First-principles data

| Formula | Symmetry | Method | Remark | B0 [GPa] |
|---|---|---|---|---|
| YScCTe | P-6m2 | PET-OMAD-S (machine-learned potential) | - | 96 |
| SnGe4S2Te3 | Cm, #8 | SevenNet-0 (machine-learned potential) | doubtful: it relaxed to a cell whose proportions differ from the given one's by over 8% | 29 |
| Ru2Co3Ag | P4/mmm | MACE-MPA-0 (machine-learned potential) | - | 172 |
| V3Te4 | P63/m, #176 | GGA-PBEsol | - | 64 |